DFT results

Compound  Space group  System  Functional  Remark  Kink energy [meV]  Inverse linear density of thermal kinks estimated at 25 °C with no kink–kink interaction [nm]  Inverse linear density of thermal kinks estimated at 200 °C with no kink–kink interaction [nm]  Inverse linear density of thermal kinks estimated at 400 °C with no kink–kink interaction [nm]
Al (aluminum)  Fm-3m  kink in the {100}-microfaceted close-packed step (A step) on the (111) surface, unreconstructed, from the vicinal (15 13 23) surface with kinks 12.8 Å apart and terraces 9.3 Å wide  PBEsol  the same calculation in r2SCAN+rVV10 missed its lab check; not converged with the slab's thickness or the k-mesh  79  3.4  1.3  0.84